We ran HISS on oxygen vacancy (V_O) in amorphous indium gallium zinc oxide with In:Ga:Zn = 5:1:6 (162-atom supercell, sample 7, EF at the CBM, referenced to ½O2) (remark: a learned potential made the glass; not checked against measurements; corrected for the glass's own relaxation) and found that its formation energy at the most stable site (charge +2) is 2.31 eV. When H interstitial in amorphous In-Ga-Zn-O (In:Ga:Zn = 2:1:1) (171-atom supercell, sample 4, EF at the CBM, referenced to ½H2) is calculated with r²SCAN (remark: a learned potential made the glass; not checked against measurements), the formation energy at the most stable site (charge +1) is -1.35 eV and the formation energy at the most stable site (charge -1, counting only the hydride at -1) is 0.77 eV. When H interstitial in amorphous In-Ga-Zn-O (In:Ga:Zn = 3:1:2) (168-atom supercell, sample 2, EF at the CBM, referenced to ½H2) is calculated with HISS (remark: a learned potential made the glass; not checked against measurements), the formation energy at the most stable site (charge +1) is -1.03 eV and the formation energy at the most stable site (charge -1, counting only the hydride at -1) is 0.07 eV. We ran HSE on O vacancy in amorphous In–Zn–O with a cation ratio In:Zn of 1:3 (153-atom supercell, sample 6, EF at the CBM, referenced to ½O2) (remark: a learned potential made the glass; not checked against measurements) and found that its formation energy at the most stable site (charge +2) is 1.47 eV and its formation energy at the most stable site (charge 0) is 2.59 eV.